| Compound | Space group | System | Theory | Result |
|---|---|---|---|---|
| La4MgIn3 | R-3m | - | PBEsol | density of states within about 0.4 eV of the Fermi level 0.849 states/eV per atom |
| Ge1 Pd1 Zr1 | P2_1/m | - | HSEsol | density of states within about 0.4 eV of the Fermi level 0.234 states/eV per atom |
| Ga4 Pt3 Y1 | P4/mmm | neutral Y vacancy (VY), cell size N_atoms = 32 | PBEsol | density of states within about 0.4 eV of the Fermi level 0.478 states/eV per atom |
| Sn2Se3 | R-3m | - | rSCAN | density of states within about 0.4 eV of the Fermi level 0.394 states/eV per atom |
| manganese | P6_3/mmc | neutral vacancy (VMn) (site 2 of 2), cell size N_atoms = 36 | HSE06 | density of states within about 0.4 eV of the Fermi level 0.824 states/eV per atom |
| RuSn2 | I4/mcm | W substituting for Sn, 6.25% W | PBEsol | density of states within about 0.4 eV of the Fermi level 0.602 states/eV per atom |
| Al2 Cu9 Ge1 | P4/mmm | Sb-for-Ge substitution (SbGe), 1/4 substitution | LDA | density of states within about 0.4 eV of the Fermi level 0.302 states/eV per atom |
| Cu2 Mo1 Ni1 | P4mm | - | r2SCAN | density of states within about 0.4 eV of the Fermi level 0.643 states/eV per atom |
| Co2 Ni5 Pd7 | P3m1 | - | AM05 | density of states within about 0.4 eV of the Fermi level 1.450 states/eV per atom; spin polarisation near the Fermi level -59.93 %; largest spin moment on one atom 1.964 μB |
| Au1 V1 | P4/nmm | neutral interstitial O atom (O_i), cell size N_atoms = 32 | HSE12s | density of states within about 0.4 eV of the Fermi level 0.551 states/eV per atom |
| Ga4 Pd4 Y3 | C2/m | Pb-for-Ga substitution (PbGa), 1/12 substitution | HSE06 | density of states within about 0.4 eV of the Fermi level 0.446 states/eV per atom |
| Co6 Fe1 Ni2 | C2/m | - | PBEsol | density of states within about 0.4 eV of the Fermi level 1.084 states/eV per atom; spin polarisation near the Fermi level -55.86 %; largest spin moment on one atom 2.520 μB |
| Ti4SnBiN2 | P-6m2 | neutral N vacancy, 32-atom cell | BLYP | density of states within about 0.4 eV of the Fermi level 0.710 states/eV per atom |
| Nb2Fe3Co | R-3m | Ga substituting for Co, 1 in 4 | HSE06 | density of states within about 0.4 eV of the Fermi level 0.607 states/eV per atom; spin polarisation near the Fermi level 38.63 %; net spin moment of the cell 38.06 μB; largest spin moment on one atom 3.147 μB |
| Al1 Fe12 Ir2 Sn1 | P2/m | - | TM | density of states within about 0.4 eV of the Fermi level 0.728 states/eV per atom; spin polarisation near the Fermi level -27.70 %; largest spin moment on one atom 2.681 μB |
| Ba3SrAg | Pm-3m | Pd substituting for Ag, 14.3% Pd | PBEsol | density of states within about 0.4 eV of the Fermi level 1.134 states/eV per atom |
| Cu3 Sn1 | P6_3/mmc | Nb-for-Sn substitution (NbSn), 1/6 substitution | PBEsol | density of states within about 0.4 eV of the Fermi level 0.351 states/eV per atom |
| Au1 Bi3 Cu5 Sn3 | P3m1 | Ag-for-Cu substitution (AgCu) (site 1 of 5), 1/15 substitution | r2SCAN | density of states within about 0.4 eV of the Fermi level 0.386 states/eV per atom |
| C1 Mn2 Zn1 | P6_3/mmc | N-for-C substitution (NC), N doping level: 25% | MS-PBEl | density of states within about 0.4 eV of the Fermi level 0.433 states/eV per atom; spin polarisation near the Fermi level -34.00 %; net spin moment of the cell 17.81 μB; largest spin moment on one atom 2.427 μB |
| RuCu2O5 | C2/m | neutral Cu vacancy (5-fold site), 32-atom cell | r2SCAN | density of states within about 0.4 eV of the Fermi level 0.544 states/eV per atom |
| Au4 Ti1 | C2/m | Ni-for-Au substitution (NiAu), 1/24 substitution | HSE06 | density of states within about 0.4 eV of the Fermi level 0.284 states/eV per atom |
| Ag1 Pd1 Sn1 Zr1 | F-43m | - | PBEsol | density of states within about 0.4 eV of the Fermi level 0.406 states/eV per atom |
| W3MoO8 | Cm | - | r2SCAN+rVV10 | density of states within about 0.4 eV of the Fermi level 0.184 states/eV per atom |
| D019 titanium trialuminide | - | neutral Al vacancy (VAl), cell size N_atoms = 48 | HSE06 | density of states within about 0.4 eV of the Fermi level 0.360 states/eV per atom |
| Co2AlSi2 | P-3m1 | Pt substituting for Al, 1 in 6 | r2SCAN+rVV10 | density of states within about 0.4 eV of the Fermi level 0.423 states/eV per atom |
| ordered W0.75Mo0.25 | C2/m | - | PBEsol | density of states within about 0.4 eV of the Fermi level 0.524 states/eV per atom |
| CoCu6Al3 | P3m1 | Li substituting for Cu (site 5 of 6), 16.7% Li | LAK | density of states within about 0.4 eV of the Fermi level 0.306 states/eV per atom; spin polarisation near the Fermi level -16.02 %; net spin moment of the cell 1.465 μB; largest spin moment on one atom 1.599 μB |
| Se8 Sn3 Ta1 | P-3m1 | neutral Se-on-Sn antisite defect (SeSn) (site 1 of 2), cell size N_atoms = 36 | HLE17 | density of states within about 0.4 eV of the Fermi level 0.235 states/eV per atom |
| Au4 Cu3 In1 | C2/m | - | r2SCAN | density of states within about 0.4 eV of the Fermi level 0.292 states/eV per atom |
| Au4 Ca2 Ga3 Sn1 | C222 | Cu-for-Au substitution (CuAu) (site 3 of 3), 1/12 substitution | r2SCAN+SOC | density of states within about 0.4 eV of the Fermi level 0.370 states/eV per atom |
| S3 Se1 Sn1 Zr1 | P1 | - | r2SCAN | density of states within about 0.4 eV of the Fermi level 0.115 states/eV per atom |
| As4 Ca2 Cu1 Pt3 | P-4m2 | neutral As vacancy (VAs) (site 3 of 3), cell size N_atoms = 30 | r2SCAN+SOC | density of states within about 0.4 eV of the Fermi level 0.412 states/eV per atom |